DFT results

Formula & Space group & Functional & Cohesive energy by diffusion Monte Carlo [eV per atom] & expt. \\
\hline
Ca3(BO3)As & P63/mmc & diffusion Monte Carlo on cohesion (with LDA's fixed nodes) & 5.45 & - \\
YAlTeO$_6$ & P$\bar{3}$1c & diffusion Monte Carlo on cohesion (with LDA's fixed nodes) & 5.48 & - \\
cubic K2SiF6 & Fm-3m & diffusion Monte Carlo on cohesion (with LDA's fixed nodes) & 4.73 & - \\
C6H6O8N4 & P21/c & diffusion Monte Carlo on cohesion (with LDA's fixed nodes) & 4.48 & - \\
Al$_2$SiTe & I$\bar{4}$2d & diffusion Monte Carlo on cohesion (with LDA's fixed nodes) & 3.74 & - \\
BaHBr & P4/nmm & diffusion Monte Carlo on cohesion (with LDA's fixed nodes) & 3.63 & - \\
Ba3Si6O9N4 & P3 & diffusion Monte Carlo on cohesion (with LDA's fixed nodes) & 6.22 & - \\
BaSi$_7$P$_{10}$ & P1 & diffusion Monte Carlo on cohesion (with LDA's fixed nodes) & 4.15 & - \\
rock-salt potassium fluoride & - & diffusion Monte Carlo on cohesion (with LDA's fixed nodes) & 3.82 & cohesive energy 735 kJ/mol, or 3.81 eV per atom (atomization energy of the solid, per formula unit) \\
monoclinic strontium aluminate & - & diffusion Monte Carlo on cohesion (with LDA's fixed nodes) & 6.26 & - \\
NaGeN & P6$_3$mc & diffusion Monte Carlo on cohesion (with LDA's fixed nodes) & 3.46 & - \\
Sb4SiSe8 & F-43m & diffusion Monte Carlo on cohesion (with LDA's fixed nodes) & 2.99 & - \\
clinoenstatite (magnesium metasilicate) & - & diffusion Monte Carlo on cohesion (with LDA's fixed nodes) & 5.95 & - \\
Na3ScCl6 & P21/c & diffusion Monte Carlo on cohesion (with LDA's fixed nodes) & 3.81 & - \\
SiI$_2$Cl & C2/m & diffusion Monte Carlo on cohesion (with LDA's fixed nodes) & 2.89 & - \\
Sr$_2$TeCl$_2$ & P$\bar{3}$m1 & diffusion Monte Carlo on cohesion (with LDA's fixed nodes) & 4.23 & - \\
LiMgPO$_4$ (lithium magnesium phosphate) & Pnma & diffusion Monte Carlo on cohesion (with LDA's fixed nodes) & 5.28 & - \\
Be$_4$Te$_3$Se & I$\bar{4}$2m & diffusion Monte Carlo on cohesion (with LDA's fixed nodes) & 3.55 & - \\
Sr$_2$MgTeO$_6$ & C2/m & diffusion Monte Carlo on cohesion (with LDA's fixed nodes) & 4.78 & - \\
CaAl2Se2S2 & Cccm & diffusion Monte Carlo on cohesion (with LDA's fixed nodes) & 4.41 & - \\
ZrSe$_2$Cl$_2$ & C2/m & diffusion Monte Carlo on cohesion (with LDA's fixed nodes) & 4.242 & - \\
inverse perovskite lithium barium hydride & - & diffusion Monte Carlo on cohesion (with LDA's fixed nodes) & 2.77 & - \\
BaAl$_4$S$_7$ & Pmn2$_1$ & diffusion Monte Carlo on cohesion (with LDA's fixed nodes) & 4.60 & - \\
Rb$_2$Ba$_2$O$_3$ & R$\bar{3}$m & diffusion Monte Carlo on cohesion (with LDA's fixed nodes) & 3.89 & - \\
Ba$_2$Sr(PO$_4$)$_2$ & R$\bar{3}$m & diffusion Monte Carlo on cohesion (with LDA's fixed nodes) & 5.81 & - \\
B$_6$As (boron subarsenide) & R$\bar{3}$m & diffusion Monte Carlo on cohesion (with LDA's fixed nodes) & 5.81 & - \\
Ca$_3$MgTe$_4$ & R$\bar{3}$m & diffusion Monte Carlo on cohesion (with LDA's fixed nodes) & 3.851 & - \\
Ca4AsBr5 & C2/m, no. 12 & diffusion Monte Carlo on cohesion (with LDA's fixed nodes) & 3.90 & - \\
Li2C6H4O8S2·4H2O & P-1 & diffusion Monte Carlo on cohesion (with LDA's fixed nodes) & 4.42 & - \\
As$_2$TeSe$_2$ & C2/m & diffusion Monte Carlo on cohesion (with LDA's fixed nodes) & 2.673 & - \\
BaSrMgTeO$_6$ & F$\bar{4}$3m & diffusion Monte Carlo on cohesion (with LDA's fixed nodes) & 4.79 & - \\
CsYBeTe$_3$ & Cmcm & diffusion Monte Carlo on cohesion (with LDA's fixed nodes) & 3.882 & - \\